Calculated properties

| Crystal | Symmetry | Case | Functional | Surface energy [J/m2] |
|---|---|---|---|---|
| (110) Ge2MoSi4W2 surface | I4mm, tetragonal | 4.6 Å slab | DFT-r2SCAN | 2.1 |
| (010) CN2Na2 surface | C2/m, monoclinic | 4.9 Å slab | DFT-HSE06 | 0.3 |